[HSE06 on r²SCAN geometries] amorphous InGaZnO4 quenched at 3 K/ps, O atom (bonded to 1 In, 1 Ga and 2 Zn; 3.23 Å from the defect) at interstitial H (charge -1; as H on metal; nearest metals Zn at 1.8 Å, In at 2.0 Å, In at 2.4 Å, Ga at 2.7 Å and Ga at 2.7 Å) (remark: such values missed their lab check; a learned potential made the glass; usually not the lowest form at this charge): oxygen-17 quadrupolar coupling C_Q = 3.59 MHz